Computed values

Formula  Symmetry  System  Method  Remark  Result
CaPtSe3  P6_3/mmc, No. 194  -  LDA  doubtful: it includes the strain energy of another functional's geometry  formation energy from the elements -0.67 eV per atom
BaPdGa6  P4/mmm, No. 123  +2% biaxial strain parallel to (001)  PET-OMAD-S (machine-learned potential)  -  volume per atom 20.3 Å^3/atom